Computed values

When TaMoW₂N₄ (P3m1) (uniaxial strain ε = -2.4% along [1-100]) is calculated with SevenNet-l3i5 (machine-learned potential), the volume is 10.4 Å³ per atom.

When Sc₂YN₃ (P-3m1) is calculated with DFT (LDA), the volume is 11.9 Å³ per atom.

When Ni₃Pd₂PtFe₂ (Pmm2) is calculated with EAM (force field), the volume is 12.5 Å³ per atom.

When ordered Ge₀.₅Si₀.₅O₂ (P2₁) (under 8 GPa pressure) is calculated with DFT (r2SCAN), the volume is 12.5 Å³ per atom.

When ScSbSTe₂ (R3m) is calculated with DFT (LDA), the volume is 26.1 Å³ per atom.

We ran AM05 on Cu₄CaLi (Cmmm) (under biaxial strain of +1% in the (100) plane) and found that its volume is 15.4 Å³ per atom.

We ran DFT (LDA) on Ga3AlB2N6 (Cm) (at 2.5 GPa) and found that its volume is 9.0 Å³ per atom.

We ran MACE-MPA-0 (machine-learned potential) on Y₂SbTe₂S (P-3m1) and found that its volume is 27.7 Å³ per atom.